Calculated properties

We ran DFT (r2SCAN) on a La dopant on a Be site (LaBe) in wurtzite beryllia (remark: the spin is unsure; this charge state isn't settled) and found that its on-site magnetic moment of La in the 0 charge state, integrated over the PAW sphere is 0.49 μB.

We ran r²SCAN+rVV10 on La on Mo's site in 2H-MoSe2 [P63/mmc] (remark: the spin is unsure) and found that its on-site magnetic moment of La in the -2 charge state, integrated over the PAW sphere is 0.03 μB.

When La on C's site in 3C-SiC [F-43m] is calculated with DFT (r2SCAN), the on-site magnetic moment of La in the +4 charge state, integrated over the PAW sphere is 0.24 μB, the on-site magnetic moment of La in the +2 charge state, integrated over the PAW sphere is 0.22 μB and the on-site magnetic moment of La in the 0 charge state, integrated over the PAW sphere is 0.07 μB.